First-principles data

1. ordered ZnS₀.₂Te₀.₈ (space group Imm2, No. 44): MACE-MPA-0 (machine-learned potential) lowest q = 0 optical phonon frequency ν_opt (minus sign if imaginary) 42.00 cm-1
2. ordered ZnSe₀.₆Te₀.₄ (space group R3m, No. 160): PET-OMat-S+D3(BJ) (machine-learned potential) lowest q = 0 optical phonon frequency ν_opt (minus sign if imaginary) 30.20 cm-1
3. Pd₂PtLa₂ (space group Immm, No. 71): DFT-PBEsol lowest q = 0 optical phonon frequency ν_opt (minus sign if imaginary) 67.52 cm-1
4. Pt7Ga2Sn (space group I4/mmm): DFT-PBEsol lowest q = 0 optical phonon frequency ν_opt (minus sign if imaginary) 58.75 cm-1
5. TaMoSi (space group Pnma): SevenNet-l3i5 (machine-learned potential) lowest q = 0 optical phonon frequency ν_opt (minus sign if imaginary) 83.58 cm-1
6. InPd₂ (space group C2/m, No. 12): PET-OMAD-S (machine-learned potential) lowest q = 0 optical phonon frequency ν_opt (minus sign if imaginary) 89.47 cm-1
7. ordered Sn₀.₈Ge₀.₂Se₂ (space group C2/m, No. 12): rVV10 lowest q = 0 optical phonon frequency ν_opt (minus sign if imaginary) 23.24 cm-1
8. Bi₂Hg (space group P3̄m1, No. 164): PET-MAD-S 1.6 (machine-learned potential) lowest q = 0 optical phonon frequency ν_opt (minus sign if imaginary) 50.07 cm-1
9. AgAuSr (space group P6̄m2, No. 187): DFT (LDA) lowest q = 0 optical phonon frequency ν_opt (minus sign if imaginary) 67.02 cm-1
10. BiZrHfSb (space group P3̄m1, No. 164): DFT-PBEsol lowest q = 0 optical phonon frequency ν_opt (minus sign if imaginary) 67.55 cm-1
11. Ag3In2Sn2 (space group C2/m): DFT-PBEsol lowest q = 0 optical phonon frequency ν_opt (minus sign if imaginary) 40.61 cm-1
12. ordered W₀.₅Mo₀.₅Ge (space group P6̄m2, No. 187): PET-OMAD-S (machine-learned potential) lowest q = 0 optical phonon frequency ν_opt (minus sign if imaginary) 162.1 cm-1
13. Cu₅Ag (space group P4/mmm, No. 123): EAM (force field) lowest q = 0 optical phonon frequency ν_opt (minus sign if imaginary) 77.94 cm-1
14. Zn₂RhTi₃ (space group P4mm, No. 99): DFT-PBEsol lowest q = 0 optical phonon frequency ν_opt (minus sign if imaginary) 125.4 cm-1
15. SnBe₂GeP₄ (space group I4̄, No. 82): SevenNet-l3i5+D3(BJ) (machine-learned potential) lowest q = 0 optical phonon frequency ν_opt (minus sign if imaginary) 103.2 cm-1
16. HfCuP₂ (space group P4/nmm, No. 129): SevenNet-l3i5 (machine-learned potential) lowest q = 0 optical phonon frequency ν_opt (minus sign if imaginary) 63.03 cm-1